Within DFT-HSE06, Rh on Al's site in α-Al2O3 (R-3c) (charge -2, spin 1, about C3 symmetry, nucleus: Al with 6 O at 1.91 to 1.93 Å, 2.66 Å from the atom with the most spin) (remark: the isotropic part lacks core polarization) is found to have a smallest-magnitude principal value of the ²⁷Al hyperfine tensor of -1.12 MHz, an intermediate-magnitude principal value of the ²⁷Al hyperfine tensor of -3.46 MHz and a largest-magnitude principal component of A(²⁷Al) of -3.46 MHz.